r²SCAN predicts that Ca$_{2}$Ag$_{4}$InGa$_{3}$ (P$\bar{4}$m2, no. 115) has a mean Bader basin volume (Ca) of 15.2 Å³, a mean Bader basin volume (Ag) of 24.4 Å³, a mean Bader basin volume (In) of 23.5 Å³ and a mean Bader basin volume (Ga) of 20.7 Å³.

r2SCAN+rVV10 gives Rb3K5Br8 (R-3m) a mean Bader basin volume (Rb) of 29.0 Å³, a mean Bader basin volume (K) of 22.4 Å³ and a mean Bader basin volume (Br) of 48.5 Å³.

r²SCAN predicts that double perovskite Rb$_{2}$NaInF$_{6}$ has a mean Bader basin volume (Rb) of 24.7 Å³, a mean Bader basin volume (Na) of 7.7 Å³, a mean Bader basin volume (In) of 10.8 Å³ and a mean Bader basin volume (F) of 15.7 Å³.

r²SCAN predicts that Ba$_{2}$AgIn (P4/mmm, no. 123) has a mean Bader basin volume (Ba) of 31.1 Å³, a mean Bader basin volume (Ag) of 39.2 Å³ and a mean Bader basin volume (In) of 45.0 Å³.

r²SCAN gives Ba$_{2}$La$_{3}$Sn$_{4}$ (P2$_{1}$/c, no. 14) a mean Bader basin volume (Ba) of 31.4 Å³, a mean Bader basin volume (La) of 27.6 Å³ and a mean Bader basin volume (Sn) of 45.7 Å³.

r²SCAN gives Rh$_{6}$IrPt (P4/mmm, no. 123) a mean Bader basin volume (Rh) of 13.4 Å³, a mean Bader basin volume (Ir) of 15.2 Å³ and a mean Bader basin volume (Pt) of 15.9 Å³.

r2SCAN+rVV10 gives K$_{2}$PbZn$_{2}$S$_{4}$ (C2/m, no. 12) a mean Bader basin volume (K) of 21.8 Å³, a mean Bader basin volume (Pb) of 23.5 Å³, a mean Bader basin volume (Zn) of 13.0 Å³ and a mean Bader basin volume (S) of 31.6 Å³.

r2SCAN+rVV10 gives NaYMgCl$_{6}$ (P$\bar{3}$1c, no. 163) a mean Bader basin volume (Na) of 9.5 Å³, a mean Bader basin volume (Y) of 13.8 Å³, a mean Bader basin volume (Mg) of 5.5 Å³ and a mean Bader basin volume (Cl) of 32.6 Å³.

r2SCAN+rVV10 predicts that Pb2ZnO2Br2 (C2/m) has a mean Bader basin volume (Pb) of 23.3 Å³, a mean Bader basin volume (Zn) of 11.1 Å³, a mean Bader basin volume (O) of 13.4 Å³ and a mean Bader basin volume (Br) of 32.0 Å³.

r²SCAN gives YCuOSe (P4/nmm, no. 129) a mean Bader basin volume (Y) of 13.5 Å³, a mean Bader basin volume (Cu) of 13.2 Å³, a mean Bader basin volume (O) of 12.6 Å³ and a mean Bader basin volume (Se) of 26.2 Å³.

r²SCAN gives GdTa$_{3}$O$_{9}$ (C2/m, no. 12) a mean Bader basin volume (Gd) of 14.3 Å³, a mean Bader basin volume (Ta) of 8.9 Å³ and a mean Bader basin volume (O) of 12.4 Å³.

r²SCAN predicts that CaMg2Sn2 (P4/nmm) has a mean Bader basin volume (Ca) of 17.5 Å³, a mean Bader basin volume (Mg) of 7.9 Å³ and a mean Bader basin volume (Sn) of 50.4 Å³.

r²SCAN gives Mn$_{4}$Ir$_{7}$Ge$_{6}$ (Im$\bar{3}$m, no. 229) a mean Bader basin volume (Mn) of 11.1 Å³, a mean Bader basin volume (Ir) of 18.7 Å³ and a mean Bader basin volume (Ge) of 14.0 Å³.

r²SCAN gives Sc3Ni2 (R-3) a mean Bader basin volume (Sc) of 13.3 Å³ and a mean Bader basin volume (Ni) of 25.0 Å³.

r2SCAN+U predicts that Bi$_{2}$MoSbO$_{8}$ (Cmmm, no. 65) has a mean Bader basin volume (Bi) of 17.1 Å³, a mean Bader basin volume (Mo) of 10.5 Å³, a mean Bader basin volume (Sb) of 9.8 Å³ and a mean Bader basin volume (O) of 14.3 Å³.

r²SCAN gives Bi$_{2}$InO$_{4}$Cl (P4/mmm, no. 123) a mean Bader basin volume (Bi) of 19.8 Å³, a mean Bader basin volume (In) of 11.7 Å³, a mean Bader basin volume (O) of 12.6 Å³ and a mean Bader basin volume (Cl) of 27.9 Å³.

r2SCAN+U gives LiGaUBr$_{6}$ (P$\bar{3}$1c, no. 163) a mean Bader basin volume (Li) of 4.0 Å³, a mean Bader basin volume (Ga) of 24.8 Å³, a mean Bader basin volume (U) of 20.2 Å³ and a mean Bader basin volume (Br) of 40.4 Å³.

r²SCAN gives YNi$_{3}$Al$_{2}$ (P6/mmm, no. 191) a mean Bader basin volume (Y) of 15.0 Å³, a mean Bader basin volume (Ni) of 18.8 Å³ and a mean Bader basin volume (Al) of 8.5 Å³.

r²SCAN gives MgPdCu4 (F-43m) a mean Bader basin volume (Mg) of 5.6 Å³, a mean Bader basin volume (Pd) of 19.8 Å³ and a mean Bader basin volume (Cu) of 13.4 Å³.

r2SCAN+rVV10 gives As$_{10}$Te$_{3}$ (R$\bar{3}$m, no. 166) a mean Bader basin volume (As) of 22.2 Å³ and a mean Bader basin volume (Te) of 30.5 Å³.

r²SCAN predicts that Li$_{2}$AgAsO$_{4}$ (I$\bar{4}$2m, no. 121) has a mean Bader basin volume (Li) of 3.1 Å³, a mean Bader basin volume (Ag) of 19.2 Å³, a mean Bader basin volume (As) of 7.7 Å³ and a mean Bader basin volume (O) of 15.0 Å³.

r²SCAN gives Ce$_{2}$TaNbN$_{6}$ (P2$_{1}$/c, no. 14) a mean Bader basin volume (Ce) of 16.0 Å³, a mean Bader basin volume (Ta) of 9.5 Å³, a mean Bader basin volume (Nb) of 9.5 Å³ and a mean Bader basin volume (N) of 12.6 Å³.

r²SCAN gives Cr$_{3}$Rh (Pm$\bar{3}$n, no. 223) a mean Bader basin volume (Cr) of 11.5 Å³ and a mean Bader basin volume (Rh) of 18.9 Å³.

r²SCAN predicts that BaSrAu (Pbca, no. 61) has a mean Bader basin volume (Ba) of 35.1 Å³, a mean Bader basin volume (Sr) of 31.0 Å³ and a mean Bader basin volume (Au) of 55.7 Å³.